Simulation summary

Ga₂GeRh₂ (P3̄m1, No. 164) by MACE-MPA-0 (machine-learned potential) => Hill-averaged shear modulus G_H 47.62 GPa, Young's modulus E in the Hill approximation 128.5 GPa, elastic tensor component C11 198.3 GPa, elastic tensor component C12 109.1 GPa, elastic tensor component C13 110.9 GPa, elastic tensor component C33 220.0 GPa
HgMnSSe (Cm, No. 8) by PET-OMat-S (machine-learned potential) (remark: not the ground state) => Hill-averaged shear modulus G_H 13.66 GPa, Young's modulus E in the Hill approximation 37.55 GPa, frequency of the highest optical mode at Γ in the computed cell 262.7 cm^-1, Hill-averaged Poisson ratio 0.374, v_L (polycrystal) 3.418 km/s, S-wave velocity of the polycrystalline material 1.531 km/s
AlAu₂Ti (P6₃/mmc, No. 194) by PET-OMat-S (machine-learned potential) => Hill-averaged shear modulus G_H 45.07 GPa, Young's modulus E in the Hill approximation 121.5 GPa, elastic tensor component C11 198.0 GPa, elastic tensor component C12 114.6 GPa, elastic tensor component C13 91.23 GPa, elastic tensor component C33 210.8 GPa
CGaNbZr (P3̄m1, No. 164) by PET-MAD-S 1.6 (machine-learned potential) => Hill-averaged shear modulus G_H 99.62 GPa, Young's modulus E in the Hill approximation 245.6 GPa, elastic tensor component C11 267.4 GPa, elastic tensor component C12 80.50 GPa, elastic tensor component C13 103.2 GPa, elastic tensor component C33 269.7 GPa
InN₆Y₅ (P2/m, No. 10) by PET-MAD-S 1.6 (machine-learned potential) => Hill-averaged shear modulus G_H 102.1 GPa, Young's modulus E in the Hill approximation 251.4 GPa, frequency of the highest optical mode at Γ in the computed cell 575.0 cm^-1, Hill-averaged Poisson ratio 0.232, v_L (polycrystal) 6.872 km/s, S-wave velocity of the polycrystalline material 4.061 km/s
Al₂AsB₂Bi₃ (C2, No. 5) by SevenNet-0 (machine-learned potential) => Hill-averaged shear modulus G_H 13.51 GPa, Young's modulus E in the Hill approximation 38.01 GPa, Hill-averaged Poisson ratio 0.406, v_L (polycrystal) 3.562 km/s, S-wave velocity of the polycrystalline material 1.417 km/s, Debye characteristic temperature from elastic data 165.7 K
Bi₂MgO₆ (P3̄1m, No. 162) by GGA-PBEsol => Hill-averaged shear modulus G_H 46.58 GPa, Young's modulus E in the Hill approximation 121.3 GPa, elastic tensor component C11 212.1 GPa, elastic tensor component C12 112.9 GPa, elastic tensor component C13 60.23 GPa
K2AuI (Fm-3m) by SevenNet-l3i5 (machine-learned potential) => Hill-averaged shear modulus G_H 3.73 GPa, Young's modulus E in the Hill approximation 10.37 GPa, elastic tensor component C11 27.86 GPa, elastic tensor component C12 9.38 GPa, elastic tensor component C44 1.82 GPa, Hill-averaged Poisson ratio 0.389
CsLiHgTe2 (I-4m2) by PET-MAD-S 1.6 (machine-learned potential) => Hill-averaged shear modulus G_H 12.09 GPa, Young's modulus E in the Hill approximation 29.99 GPa, elastic tensor component C11 45.04 GPa, elastic tensor component C12 3.75 GPa, elastic tensor component C13 11.20 GPa, elastic tensor component C33 31.46 GPa
IrRhW₂ (Cmmm, No. 65) by PET-MAD-S 1.6 (machine-learned potential) => Hill-averaged shear modulus G_H 135.2 GPa, Young's modulus E in the Hill approximation 348.0 GPa, Hill-averaged Poisson ratio 0.287, v_L (polycrystal) 4.934 km/s, S-wave velocity of the polycrystalline material 2.699 km/s, Debye characteristic temperature from elastic data 364.8 K
CaLuRh₂ (P4/mmm, No. 123) by PET-OMat-S (machine-learned potential) => Hill-averaged shear modulus G_H 39.13 GPa, Young's modulus E in the Hill approximation 101.5 GPa, elastic tensor component C11 153.6 GPa, elastic tensor component C12 54.84 GPa, elastic tensor component C13 46.70 GPa, elastic tensor component C33 145.9 GPa
AcNa₂Te₄Y (P2/m, No. 10) by PET-OMat-S (machine-learned potential) => Hill-averaged shear modulus G_H 14.81 GPa, Young's modulus E in the Hill approximation 37.43 GPa, frequency of the highest optical mode at Γ in the computed cell 161.4 cm^-1, Hill-averaged Poisson ratio 0.264, v_L (polycrystal) 2.981 km/s, S-wave velocity of the polycrystalline material 1.689 km/s
AlGa₃InN₅ (R3m, No. 160) by PET-OMAD-S (machine-learned potential) => Hill-averaged shear modulus G_H 86.84 GPa, Young's modulus E in the Hill approximation 222.4 GPa, elastic tensor component C11 302.0 GPa, elastic tensor component C12 107.4 GPa, elastic tensor component C13 85.44 GPa, elastic tensor component C33 360.0 GPa
K₃S₂Se₂Ta (Fmm2, No. 42) by PET-OMAD-S (machine-learned potential) => Hill-averaged shear modulus G_H 5.62 GPa, Young's modulus E in the Hill approximation 15.16 GPa, Hill-averaged Poisson ratio 0.348, v_L (polycrystal) 2.593 km/s, S-wave velocity of the polycrystalline material 1.253 km/s, Debye characteristic temperature from elastic data 134.7 K
Ge₃MoNbTi₃ (P4mm, No. 99) by SevenNet-l3i5 (machine-learned potential) (remark: doubtful: it relaxed to a cell whose proportions differ from the given one's by over 8%) => Hill-averaged shear modulus G_H 26.45 GPa, Young's modulus E in the Hill approximation 73.24 GPa, elastic tensor component C11 115.8 GPa, elastic tensor component C12 90.92 GPa, elastic tensor component C13 102.6 GPa, elastic tensor component C33 148.0 GPa
LiNbO3-type MgTiO3 (R3c) by MACE-MPA-0 (machine-learned potential) => Hill-averaged shear modulus G_H 75.82 GPa, Young's modulus E in the Hill approximation 195.6 GPa, elastic tensor component C11 296.8 GPa, elastic tensor component C12 116.6 GPa, elastic tensor component C13 83.88 GPa, elastic tensor component C33 245.8 GPa
Mo₂Ru₄Si₃Ti₃ (I4/mmm, No. 139) by SevenNet-0 (machine-learned potential) => Hill-averaged shear modulus G_H 51.44 GPa, Young's modulus E in the Hill approximation 143.4 GPa, frequency of the highest optical mode at Γ in the computed cell 316.0 cm^-1, E_mix (ref. Ti₃MoRu₂ and Si₃MoRu₂, both P4/mmm) -126.6 meV/atom, Hill-averaged Poisson ratio 0.394, v_L (polycrystal) 6.002 km/s
ordered Al₀.₇₅Ga₀.₂₅N (P4̄3m, No. 215) by r²SCAN => Hill-averaged shear modulus G_H 125.7 GPa, Young's modulus E in the Hill approximation 313.9 GPa, frequency of the highest optical mode at Γ in the computed cell 725.8 cm^-1, E_mix (ref. GaN and AlN, both F4̄3m) 0.169 meV/atom, Hill-averaged Poisson ratio 0.248, calculated Vickers hardness (empirical relation) 18.98 GPa
Ru₂SiZr (Fm3̄m, No. 225) by GGA-PBEsol => Hill-averaged shear modulus G_H 107.6 GPa, Young's modulus E in the Hill approximation 281.0 GPa, elastic tensor component C11 424.3 GPa, elastic tensor component C12 149.0 GPa, elastic tensor component C44 91.24 GPa
CdMg4S4Se (I-4m2) by SevenNet-0 (machine-learned potential) => Hill-averaged shear modulus G_H 19.20 GPa, Young's modulus E in the Hill approximation 51.27 GPa, elastic tensor component C11 83.39 GPa, elastic tensor component C12 27.77 GPa, elastic tensor component C13 44.40 GPa, elastic tensor component C33 66.67 GPa
MgO₄Sc₂ (R3m, No. 160) by PET-OMat-S (machine-learned potential) => Hill-averaged shear modulus G_H 54.37 GPa, Young's modulus E in the Hill approximation 144.7 GPa, elastic tensor component C11 244.7 GPa, elastic tensor component C12 108.7 GPa, elastic tensor component C13 86.00 GPa, elastic tensor component C33 233.7 GPa
AgKRbSb (Ama2, No. 40) by MACE-MPA-0 (machine-learned potential) => Hill-averaged shear modulus G_H 6.15 GPa, Young's modulus E in the Hill approximation 16.38 GPa, frequency of the highest optical mode at Γ in the computed cell 185.0 cm^-1, E_mix (ref. Rb₂AgSb and K₂AgSb, both Cmcm) 6.723 meV/atom, Hill-averaged Poisson ratio 0.332, v_L (polycrystal) 2.479 km/s
Mo₂ScSi₂ (P4/mbm, No. 127) by PET-MAD-S 1.6 (machine-learned potential) => Hill-averaged shear modulus G_H 101.8 GPa, Young's modulus E in the Hill approximation 255.6 GPa, elastic tensor component C11 306.4 GPa, elastic tensor component C12 104.4 GPa, elastic tensor component C13 105.4 GPa, elastic tensor component C33 327.5 GPa
AgCuIn₂Se₂Te₂ (P1, No. 1) by PET-OMat-S (machine-learned potential) => Hill-averaged shear modulus G_H 16.12 GPa, Young's modulus E in the Hill approximation 43.08 GPa, Hill-averaged Poisson ratio 0.336, v_L (polycrystal) 3.404 km/s, S-wave velocity of the polycrystalline material 1.690 km/s, Debye characteristic temperature from elastic data 181.8 K
LiSbSe2 (R-3m) by PET-OMat-S (machine-learned potential) => Hill-averaged shear modulus G_H 22.19 GPa, Young's modulus E in the Hill approximation 55.94 GPa, elastic tensor component C11 77.98 GPa, elastic tensor component C12 26.80 GPa, elastic tensor component C13 21.71 GPa, elastic tensor component C33 58.51 GPa
InO₃Si (P3̄1m, No. 162) by PBE0-1/3 => Hill-averaged shear modulus G_H 63.43 GPa, Young's modulus E in the Hill approximation 165.4 GPa, elastic tensor component C11 271.9 GPa, elastic tensor component C12 108.3 GPa, elastic tensor component C13 82.34 GPa, elastic tensor component C33 196.8 GPa
N₃TaV₂ (R32, No. 155) by PET-OMAD-S (machine-learned potential) => Hill-averaged shear modulus G_H 222.9 GPa, Young's modulus E in the Hill approximation 539.7 GPa, elastic tensor component C11 571.5 GPa, elastic tensor component C12 156.8 GPa, elastic tensor component C13 146.6 GPa, elastic tensor component C33 773.8 GPa
AlCTiW (P3̄m1, No. 164) by PET-MAD-S 1.6 (machine-learned potential) => Hill-averaged shear modulus G_H 113.1 GPa, Young's modulus E in the Hill approximation 273.3 GPa, elastic tensor component C11 281.7 GPa, elastic tensor component C12 63.42 GPa, elastic tensor component C13 106.2 GPa, elastic tensor component C33 297.8 GPa
Cs2ZnF4 (I4/mmm) by PET-MAD-S 1.6 (machine-learned potential) => Hill-averaged shear modulus G_H 15.80 GPa, Young's modulus E in the Hill approximation 41.35 GPa, elastic tensor component C11 63.43 GPa, elastic tensor component C12 27.02 GPa, elastic tensor component C13 22.18 GPa, elastic tensor component C33 56.41 GPa
zircon-type scandium vanadate by GGA-PBEsol => Hill-averaged shear modulus G_H 47.08 GPa, Young's modulus E in the Hill approximation 128.7 GPa, elastic tensor component C11 271.1 GPa, elastic tensor component C12 85.77 GPa, elastic tensor component C13 109.2 GPa, elastic tensor component C33 308.3 GPa
Mo₂Nb₄V₃ (P3̄m1, No. 164) by PET-OMAD-S (machine-learned potential) => Hill-averaged shear modulus G_H 36.97 GPa, Young's modulus E in the Hill approximation 103.6 GPa, elastic tensor component C11 218.7 GPa, elastic tensor component C12 147.7 GPa, elastic tensor component C13 154.0 GPa, elastic tensor component C33 214.8 GPa
FeNi₉V₂ (Immm, No. 71) by MACE-MPA-0 (machine-learned potential) => Hill-averaged shear modulus G_H 99.31 GPa, Young's modulus E in the Hill approximation 257.7 GPa, frequency of the highest optical mode at Γ in the computed cell 245.6 cm^-1, E_mix (ref. VNi₃ and FeNi₃, both I4/mmm) 12.83 meV/atom, Hill-averaged Poisson ratio 0.297, v_L (polycrystal) 6.407 km/s